DFT results

* etch reaction of SiH(OH)2-SiH3 with NH4⁺/F⁻ (silicon cluster model, Si-Si bond breaking, aqueous), 3 extra explicit H2O, [preassociated etchant] = 1 M, associative mechanism: ωB97M-V/SMD//B3LYP-D4 (remark: this method missed its lab check; the change with temperature is unreliable) Gibbs energy barrier at 80 °C (largest rise from the reactants or any minimum reached first) 55.7 kJ/mol, log10 of the Eyring rate per bond in s⁻¹ (80 °C, 1 mol/L of preassociated etchant) 4.6
* amorphous Ga-Zn oxide (Ga:Zn = 1:1), O atom (of a hydroxyl; neighbours Zn at 2.05 Å (which has 4 O), Ga at 2.08 Å (5 O), Zn at 2.15 Å (4 O); H at 0.978 Å; 0.98 Å from the defect) at interstitial H (charge +1; as a hydroxyl; nearest metals Zn at 2.4 Å, Ga at 2.4 Å, Zn at 2.4 Å, Ga at 2.6 Å and Zn at 3.0 Å): r2SCAN with half a core hole (remark: such values missed their lab check; a learned potential made the glass) shift of the onset of the O K-edge absorption (relative to the same atom without the defect) 1.88 eV, shift of the centroid of the O K-edge absorption (relative to the same atom without the defect) 0.91 eV
* a-In–Ga–Zn–O with cation ratio In:Ga:Zn = 1:1:2, O vacancy (charge +1; the missing O was bonded to 1 In and 2 Zn; nearest metals Zn at 1.7 Å, Zn at 2.2 Å, In at 2.2 Å, Zn at 2.8 Å and In at 3.2 Å): HSE06 hybrid DFT (remark: not checked against measurements; a learned potential made the glass; it may ionize in a larger cell) energy relative to the mean of the two neighbouring charge states (positive if this form is never stable) 0.48 eV
* anatase O2Ti, chromium at the titanium position (Cr_Ti), total magnetic moment 1 μB for q = +1 and 2 μB for q = 0: r2SCAN meta-GGA (remark: from an extrapolated curve; such barriers missed their lab check, and real ones can be far lower) classical capture barrier from the configuration-coordinate curves (electron capture at charge +1) 0.09 eV
* hydroxylated α-quartz SiO2(0001) (9.7 geminal silanols/nm²), etch step (*O)SiF3 + FNO(g) → *ONO + SiF4(g) (FNO breaking the last Si-O back bond; once the site has reacted with 1 HF), simulation cell of 1.44 nm²: r2SCAN+rVV10 highest occupied level of the slab (before the step, relative to vacuum) -8.18 eV, lowest unoccupied level of the slab (before the step, relative to vacuum) -1.93 eV, highest occupied level of the slab (after the step, with any gaseous product gone, relative to vacuum) -7.75 eV, lowest unoccupied level of the slab (after the step, with any gaseous product gone, relative to vacuum) -4.30 eV
* Zn2SnO4 (P4122), with 12.5% of Zn replaced by Sb (3.1 × 10^21 cm^-3), periodic neutral impurity centers of point group 2, first coordination shell of 4 O, pristine r2SCAN lattice vectors, non-SOC calculation: HSE06 on r2SCAN geometries (remark: not checked against measurements) calculated band gap of the undoped host 3.228 eV
* the reaction Me-amd* → CH3NC(CH3)NCH2* + H* on Ru(10-15) precovered with 17.7 Si per nm², 1.35 nm² cell, Me-amd: N,N'-dimethylacetamidinate: optB88-vdW//rev-vdW-DF2 (remark: the same calculation in rev-vdW-DF2 missed its lab check on clean surfaces' barriers; the surface itself rearranges; the layer is metastable; a lower path, on which other bonds change too, may exist) energy of the transition state less that on the clean surface, both relative to the gas 1.36 eV
* bare InAs(110), etch step *AsH2 + *AsH → *As + AsH3(g) (AsH3 forming from AsH2 and a neighbouring AsH; once the site has reacted with 3 HBr), 1.57 nm² cell: RPBE//r2SCAN+rVV10 (remark: not checked against measurements; other bonds change too; the initial surface may have a lower form) reaction energy (to the separated products, at the best site found) -0.36 eV
* bond-breaking step RhF6* → RhF5* + F* on boron-precovered rhodium (111), 23.8 B nm⁻², in-plane cell area 1.01 nm²: RPBE//rev-vdW-DF2 (remark: the layer has a lower arrangement that the search missed; the surface itself rearranges; counts from the reactant's rearranged layer; the top lies below the separated reactants or products) energy of the transition state relative to the gas-phase reactant -6.61 eV
* one H2 molecule on free-standing graphene with a divacancy whose 4 rim atoms each carry one H: HSE06-D3(BJ) on r2SCAN+rVV10 geometries (remark: r2SCAN+rVV10 missed its lab check on the few such cases measured; one such state, which may not be the lowest) energy relative to the free gas (dissociated and chemisorbed) 0.046 eV
* amorphous In-Ga-Zn oxide (In:Ga:Zn = 3:1:1), Zn atom (bonded to 4 O at 1.96 to 2.11 Å), defect-free, quenched sample 7: HSE06 on r2SCAN geometries (remark: such values missed their lab check; a learned potential made the glass) quadrupole coupling C_Q of ⁶⁷Zn 23.1 MHz
* Pca2₁ HfO2 with 6.25% Na on cation sites, compensated by vacancies on 4.69% of O sites, mechanically free, single Hf30Na2O61 SQS, monodomain, long axis as 1, polarization as 3, sign of P taken from the fluorite reference: DFT-LDA (remark: not checked against measurements; the polar phase is strongly distorted; functionals disagree widely) piezoelectric constant d33 1.2 pm/V, piezoelectric constant d33,f of a clamped film (along c) 2.09 pm/V
* rearranged form of amorphous InGaZnO4 with OH, then modified (added HCl: 3.4 per nm²), recoil ejection of Cl from the surface, kick along the outward normal to the Cl atom, which has 1 Cl-Zn bond to the surface and is outermost, 1.16 nm² cell at 0 K, one trajectory after a recoil of 5.656 eV: r2SCAN molecular dynamics (remark: the fragment may still share charge with the slab where its flight was stopped; a learned potential made the glass) kinetic energy of the Cl along the normal (at 10.3 fs) 5.18 eV, kinetic energy of the Cl along the normal (at 19.3 fs) 4.41 eV, kinetic energy of the Cl along the normal (at 29.8 fs) 3.54 eV, kinetic energy of the Cl along the normal (at 41.8 fs) 2.74 eV, kinetic energy of the Cl along the normal (at 56.8 fs) 2.04 eV, kinetic energy of the Cl along the normal (at 71.8 fs) 1.57 eV
* Cu(110) (clean surface), ordered monolayer of the thiol C12H26S (R-SH → RS* + ½ H2, R = dodecyl), coverage 5.58 molecules nm⁻², 1 per surface cell: rev-vdW-DF2 (remark: this kind of calculation missed its lab check; without the metal adatoms that real thiolates bind; such tilts were far too large) tilt of the tails from the surface normal 17 degrees
* GaN, beryllium–indium complex (Be_Ga–In_Ga), charge 0, spin 1/2, about C1 symmetry, nucleus: Ga with 4 N at 1.93 to 1.95 Å, 1.94 Å from the atom with the most spin: PBEsol on HSE06 geometries quadrupole coupling eQVzz/h of ⁶⁹Ga 12.5 MHz, net spin on the atom (in its Voronoi cell) -0.001 electrons
* cubic In2O3, germanium–magnesium complex (Ge_In–Mg_In), charge +1, spin 1/2, on the In site with 6 O at a mean 2.18 Å and the In site with 6 O at a mean 2.19 Å, about C1 symmetry, nucleus: In with 6 O at 2.14 to 2.27 Å, 4.59 Å from the atom with the most spin: r2SCAN on HSE06 geometries (remark: a lower, rearranged state exists) quadrupole coupling eQVzz/h of ¹¹⁵In 101 MHz, net spin on the atom (in its Voronoi cell) 0.002 electrons
* ZrO2(-111) (monoclinic, clean surface), O atom (bonded to H and O, and to Zr of the surface; donating an H bond to O) of intact adsorbed H2O2, surface coverage 0.75 nm⁻²: HSE06 ΔSCF on r2SCAN+rVV10 geometries (remark: not checked against measurements; at best metastable, as a reacted form is lower; less sure, as electrons probably drifted into a level that the hole pulls down) core-level O 1s binding-energy shift (relative to O bonded to H and O in gaseous H2O2) -2.33 eV
* GeTe (R3m, no. 160), polar rhombohedral, pulled along [10-11], all other stress components relaxed to zero: DFT (PBEsol) true tensile stress (at 1% tensile strain) 0.47 GPa, true tensile stress (at 2.5% tensile strain) 1.10 GPa, true tensile stress (at 5% tensile strain) 1.89 GPa, true tensile stress (at 7.5% tensile strain) 2.48 GPa, true tensile stress (at 10% tensile strain) 2.88 GPa, true tensile stress (at 12.5% tensile strain) 3.14 GPa
* amorphous oxide of In and Zn in the atomic ratio 5:1, In atom (with a share of the trapped electrons; neighbours O at 2.14, 2.18, 2.26 and 2.28 Å; nearest metal In at 2.90 Å; 1.95 Å from the defect) at an O vacancy (charge 0; the missing O was bonded to 4 In; nearest metals In at 1.9 Å, In at 1.9 Å, In at 2.3 Å, In at 2.4 Å and In at 3.8 Å): LAK ΔSCF on r2SCAN geometries (remark: not checked against measurements; a learned potential made the glass; it may ionize in a larger cell) core-level In 3d binding-energy shift (relative to its element's mean in the defect-free film) -0.12 eV
* monoclinic HfO2, niobium–scandium complex (Nb_Hf–Sc_Hf), charge +1, spin 1/2, about C1 symmetry, nucleus: Sc with 7 O at 2.12 to 2.28 Å, part of the defect, 2.19 Å from the atom with the most spin: r2SCAN on HSE06 geometries (remark: transition-metal guests' couplings missed their lab check) isotropic ⁴⁵Sc hyperfine coupling a -13.5 MHz, axial ⁴⁵Sc hyperfine coupling b (A∥ = a + 2b) 0.28 MHz
* Cl substituting for Ni at the coincidence interface of NiAl(110) with N-terminated wurtzite AlN(000-1), substituting on the most open Ni site, one solute atom per 0.93 nm², matched at 8:11 surface cells, rotated by 12.4°, AlN strained by 3.7% and -2.7%: r2SCAN meta-GGA (remark: not checked against measurements; an idealized interface, with no sites tried inside the AlN) segregation energy from a substitutional site in bulk NiAl (negative if bound) -2.75 eV
* amorphous oxide of In and Ga in the atomic ratio 2:1, O atom (neighbours Ga at 2.01 Å (which has 5 O), In at 2.14 Å (5 O), In at 2.15 Å (6 O), In at 2.37 Å (6 O)), quenched sample no. 4, free of defects: r2SCAN meta-GGA (remark: not checked against measurements; a learned potential made the glass) initial-state O 1s binding-energy shift (relative to its element's mean in the defect-free film) -0.04 eV
* beta-Si3N4 (P63/m), B on Si's site next to Si on N's site, on the N site with 3 Si neighbours at a mean 1.73 Å, net spin 0 μB at charge 0 and 1 μB at charge -1: DD-r2SCAN (remark: the same atoms are lower as another defect; one charge is never the lowest (negative U); from an extrapolated curve; such barriers missed their lab check, and real ones can be far lower) classical capture barrier from the configuration-coordinate curves (electron capture at charge 0) 0.12 eV
* amorphous oxide of Ga and Zn in the atomic ratio 1:2, Zn atom (bonded to 4 O; 3.82 Å from the defect) at an O vacancy holding one H (charge +1; as H on metal; the missing O was bonded to 2 Ga and 1 Zn; nearest metals Zn at 1.9 Å, Ga at 2.0 Å, Ga at 2.4 Å, Zn at 3.2 Å and Ga at 3.3 Å): HSE06 on r2SCAN geometries (remark: such values missed their lab check; a learned potential made the glass) quadrupole coupling C_Q of ⁶⁷Zn 29.8 MHz